First-principles data

a-InGaZnO (In:Ga:Zn = 3:1:2), O atom (bonded to 3 In and 1 Zn; 3.40 Å from the defect) at an O vacancy (charge +2; the missing O was bonded to 2 In and 1 Zn; nearest metals Zn at 2.0 Å, In at 2.3 Å, In at 2.6 Å, Ga at 3.2 Å and Zn at 3.3 Å)
functional: LAK on r2SCAN geometries
remark: such values missed their lab check; a learned potential made the glass
quadrupole coupling C_Q of ¹⁷O: -1.06 MHz

one helium atom on suspended defect-free monolayer 1H-WS2, at the saddle point for passage through the sheet
functional: r2SCAN+rVV10
distance from the sheet's mid-plane: 0.52 Å
Bader charge of He: -0.10 e
shortest distance from the guest He to the sheet's W: 1.73 Å
widening of the opening (mean in-plane move of the nearest atoms away from the guest): 0.17 Å
largest displacement of an atom of the sheet: 0.19 Å
deformation energy of the sheet: 1.18 eV

gas-phase ion-pair formation e⁻ + InMe(hfac) → InMe⁺ + hfac⁻ + e⁻, hfac: hexafluoroacetylacetonato
functional: ωB97M-V//ωB97X-D3(BJ)
remark: not checked against measurements
thermochemical threshold energy at 0 K: 6.11 eV

bare NiAl(110) surface, C atom (bonded to H, 2 C and Co; one of 5 alike) of intact adsorbed CoCp(CO)2, adsorption density 1.08 nm⁻²
functional: PBEsol ΔSCF on r2SCAN+rVV10 geometries
remark: its lab check passed, but had no case like this
core-level C 1s binding energy (from the Fermi level, calibrated to one measured line): 284.46 eV